{"formula": "Si(110) with all other surface sites terminated by H", "case": "reaction Si2H5* + H* → SiH2* + SiH4(g) (elimination from an adsorbed fragment; the group's SiH3 leaves with the other site's H, and its Si atom bonds to that site) at two bonded surface atoms (Si-Si2H5 and Si-H), lateral cell size 1.25 nm²", "xc": "transition-state theory on r2SCAN+rVV10", "remark": "not checked against measurements; a lower path may exist", "log10 of the barrier-crossing rate constant (k in s⁻¹) at 400 °C": -8.2, "log10 of the barrier-crossing rate constant (k in s⁻¹) at 600 °C": -3.3, "log10 of the barrier-crossing rate constant (k in s⁻¹) at 800 °C": -0.2, "log10 of the barrier-crossing rate constant (k in s⁻¹) at 1000 °C": 1.9}
{"formula": "OH-terminated amorphous SiO2 (4.1 OH nm⁻²)", "case": "etch step (*O)3SiF + H2O(g) + H2O(g) → (*O)2SiF(OH) + *OH + H2O(g) (H2O breaking the Si-O back bond, with a second H2O as the proton's relay), at the silicon atom that originally has one 1.58 Å Si-F bond and 1.60, 1.61 and 1.63 Å Si-O bonds, losing the 1.61 Å bond, 1.45 nm² per cell", "xc": "transition-state theory on rev-vdW-DF2//r2SCAN+rVV10", "remark": "r2SCAN+rVV10 missed its lab check on barriers; a higher saddle may lie on the way; one patch of a glass that a learned potential made; one site of one small amorphous model; other bonds change too; the reference surface relaxed to a lower form; the surface is metastable, as it has a lower form", "log10 of the forward rate constant (s⁻¹) at 25 °C, starting from the adsorbed reactant": -2.2, "log10 of the forward rate constant (s⁻¹) at 250 °C, starting from the adsorbed reactant": 2.8, "log10 of the forward rate constant (s⁻¹) at 600 °C, starting from the adsorbed reactant": 5.3}
{"formula": "adsorbate-free Si(001)-(2×1)", "case": "reaction AsH2C(CH3)3(g) → AsHC(CH3)3* + H* (dissociative adsorption; AsHC(CH3)3 goes to the Si atom and H to the Ge atom) at neighbouring atoms of two dimers in one row (bare Si and bare Ge), lateral cell area of 2.36 nm²", "xc": "transition-state theory on r2SCAN+rVV10", "remark": "this method missed its lab check on barriers; a state with two lone dangling bonds may have a lower, spin-polarized form", "base-10 logarithm of the rate constant (s⁻¹) at 400 °C, with the adsorbed state as the initial state": 10.1, "base-10 logarithm of the rate constant (s⁻¹) at 600 °C, with the adsorbed state as the initial state": 10.7, "base-10 logarithm of the rate constant (s⁻¹) at 800 °C, with the adsorbed state as the initial state": 11.1, "base-10 logarithm of the rate constant (s⁻¹) at 1000 °C, with the adsorbed state as the initial state": 11.4}